Simulation summary

hexagonal BaS3Ti (P63/mmc) by DFT-r2SCAN -> total solar absorptance of an opaque surface 71 %, visible light transmittance of a 10 nm film 52 %, width of the hyperbolic frequency range 0.00 eV, interband ε_2 averaged over 800–2500 nm 7.2
Sc6Mg5Sn (Cmmm) by DFT-r2SCAN -> average atomic basin volume of scandium from Bader analysis 17.1 Å3, average atomic basin volume of magnesium from Bader analysis 24.9 Å3, average atomic basin volume of tin from Bader analysis 45.0 Å3
KGaCr2O8 (C2/m) by r²SCAN shifted to the HSE06 gap -> E_onset (direct absorption, α = 1/μm) 3.88 eV, theoretical absorption onset energy minus bandgap 0.14 eV, E_onset (direct absorption, α = 10/μm) 4.03 eV, coefficient of direct absorption for 589 nm light 0.00 per μm, limiting efficiency of a 0.5-micrometre-thick solar cell based on the direct absorption spectrum 0.1 %
B2Fe3Mo2 (Cmmm) by DFT-r2SCAN -> imaginary part of the interband dielectric function at 0.5 eV 60, imaginary part of the interband dielectric function at 0.75 eV 40, imaginary part of the interband dielectric function at 1 eV 32, imaginary part of the interband dielectric function at 1.25 eV 28, imaginary part of the interband dielectric function at 1.5 eV 28, imaginary part of the interband dielectric function at 2 eV 25
TlTi5Se8 (C2/m) by DFT-r2SCAN -> CIELAB lightness L* 63, a* coordinate in CIELAB color space 4, b* value -1, chroma C* 4
rhombohedral Al3B4NdO12 by DFT-r2SCAN -> K/G 2.32, longitudinal elastic wave velocity (v_l) 8.73 km/s, transverse elastic wave velocity v_t 4.57 km/s, Debye-averaged speed of sound 5.11 km/s, Debye temp. 726 K, minimum lattice thermal conductivity κ_min 2.3 W/m-K
O24P6Sn5 (R-3) by DFT-r2SCAN -> elastic stiffness C15 0.9 GPa
Pd7ScTe2 (I4/mmm) by DFT-r2SCAN -> Sc 3d orbital occupancy per atom 1.6, band center ε_3d − E_F of occupied Sc states -2.92 eV, Pd 4d orbital occupancy per atom 9.3, band center ε_4d − E_F of occupied Pd states -3.11 eV, Te 5s orbital occupancy per atom 1.7, band center ε_5s − E_F of occupied Te states -12.76 eV
In2Zn4Zr3 (C2/m) by DFT-r2SCAN -> real part of the dielectric function at 633 nm 3.2, imaginary part of the dielectric function at 633 nm 18
Bi3Rh4SbSr2 (P-4m2) by DFT-r2SCAN -> formation enthalpy -0.54 eV per atom
AgAu5 (P-62m) by DFT-r2SCAN -> CIELAB lightness L* 83, a* coordinate in CIELAB color space 15, b* value 13, chroma C* 20
NiPt3 (Pmmm) by DFT-r2SCAN -> d ln M/d ln V 0.90, bulk modulus 248 GPa
Mn2O5Pb2 (Pnma) by r²SCAN+U -> largest magnetic moment from the spin density integrated over an atomic sphere 3.39 Bohr magnetons, min E(other magnetic orders) − min E(altermagnetic orders) -33 meV per magnetic atom
AuCs5P2 (P63/mmc) by DFT-HSE06 -> theoretical minimum direct energy gap 1.22 eV, theoretical E_g^SOC 0.81 eV, theoretical lowest direct energy gap with spin–orbit effects 1.14 eV
FeO5V2 (Cmcm) by r²SCAN+U -> minimum V–O interatomic distance 1.87 Å, minimum Fe–O interatomic distance 1.96 Å
MgRuSn (Imma) by DFT-r2SCAN -> ħω_p 4.23 eV, Fermi velocity v_F (rms) 5.84 ×10⁵ m/s, ρλ 17.3 ×10⁻¹⁶ Ω m², lowest free-carrier plasma energy 3.62 eV, maximum plasma frequency 4.69 eV, figure of merit ρλ along the optimal transport axis 15.4 ×10⁻¹⁶ Ω m²